With PBE0-D3(BJ), we obtain for gaseous CoI(CO)4 a Co-L bond length (L bound through I) of 2.583 Å, a shortest Co–C bond distance between the central atom and a ligand of 1.750 Å, a maximum centre–ligand Co–C bond distance of 1.805 Å, an intrinsic atomic orbital charge on the central Co of 0.64 e and an atoms-in-molecules (AIM) charge of the central Co atom of 0.62 e.
With harmonic transition-state theory on r2SCAN+rVV10//rev-vdW-DF2, we obtain for Ni(CH<sub>2</sub>CHCH)* → Ni* + CH<sub>2</sub>CHCH* on the Si-terminated (111) surface of NiSi<sub>2</sub> (remark: the same calculation in rev-vdW-DF2 missed its lab check on barriers; the saddle is mainly another motion than the bond's breaking) a lg(k<sub>fwd</sub>/s⁻¹) at 200 °C of 5.5, a lg(k<sub>fwd</sub>/s⁻¹) at 300 °C of 6.8, a lg(k<sub>fwd</sub>/s⁻¹) at 400 °C of 7.8 and a log₁₀(k_−1/s⁻¹), reverse step, per site with θ = 1 for each reacting adsorbate, T = 300 °C of 2.4.
With r²SCAN, we obtain for an O atom (bonded to 2 Ga and 1 Zn; to 1 In, 2 Ga and 1 Zn without the defect; 2.85 Å from the defect) at interstitial H (charge -1; as a hydroxyl; nearest metals Ga at 2.4 Å, Zn at 2.5 Å, In at 3.1 Å, Ga at 3.4 Å and Zn at 3.7 Å) in amorphous 1:3:2 indium-gallium-zinc oxide (remark: not checked against measurements; a learned potential made the glass; it may ionize in a larger cell; metals trap two of the electrons, and in HSE06 such forms are almost never as stable as charge +1; without the cell's charged background, about 0.2 eV higher per unit of positive charge; with the core hole its sign may differ) a ΔE<sub>B</sub>(O 1s, initial state) with respect to the pristine-film O average of -0.60 eV and an initial-state contribution to the O 1s binding energy shift, referenced to the same atom with no defect present of -0.28 eV.
With HSE06 ΔSCF on r2SCAN geometries, we obtain for O incorporated on the C sublattice next to a vacant C site in 4H-silicon carbide (P6<sub>3</sub>mc) (4H polytype, charge 0, on the C site with 4 Si at 1.89 Å and the C site with 4 Si at 1.88 to 1.90 Å, atom: Si with 2 C at 2.16 to 2.17 Å and 3 Si at 2.30 to 2.42 Å, 1.0 Å from the defect) (remark: such values missed their lab check; the frozen core may make Si's shifts 10 to 20% too large) a Si 2p binding energy shift with respect to the corresponding site in the pristine bulk of -1.03 eV and a Si 2p XPS chemical shift vs. the mean of all silicon sites in the defect-free crystal of -1.01 eV.
Calculations on the reaction N-[C3H7Cl2Si]* + HfCl4 → N-HfCl3* + [C3H7Cl2Si]Cl at a full inhibitor layer of trichloro(propyl)silane (bound by Si(nPr)Cl3 + H* → SiC3H7Cl2* + HCl; 2.6 per nm²), less one molecule per cell, on NH<sub>2</sub>/NH-terminated amorphous Si<sub>3</sub>N<sub>4</sub> (4.3 NH<sub>2</sub>/nm², 4.3 NH/nm²) (1.16 nm² supercell) with ωB97M-V//r2SCAN+rVV10 (remark: not checked against measurements; its edge-sharing tetrahedra may be unusually reactive; one patch of a glass that a learned potential made; the slab has a lower form) yield a reaction energy to the adsorbed products, relative to the separated reactants of -0.45 eV and a reaction energy from the separated reactants to the separated products of 0.37 eV.
With ωB97X-D3(BJ), we obtain for gaseous NiF(OH) (name: fluoro(hydroxo)nickel) a nickel–fluorine distance of 1.734 Å, a nickel–oxygen distance of 1.716 Å and a ∠F–Ni–O of 179 deg.
With PBE0-D3(BJ)//ωB97X-D3(BJ), we obtain for gaseous AlCl(PH3) (name: chloro(phosphine)aluminium) (remark: not checked against measurements) a vertical IP of 8.25 eV, an adiabatic ionisation energy of 7.43 eV, an AEA of 0.40 eV and an anion vertical electron detachment energy (VEDE) of 0.69 eV.
With r2SCAN+rVV10, we obtain for wurtzite GaN co-doped with Ca (16.7% of cation sites) and Ge (16.7% of cation sites) (cell and ions relaxed to zero stress, single Ga<sub>32</sub>Ca<sub>8</sub>Ge<sub>8</sub>N<sub>48</sub> SQS cell) (remark: not checked against measurements) a v<sub>L</sub> along c at constant D of 7.30 km s⁻¹.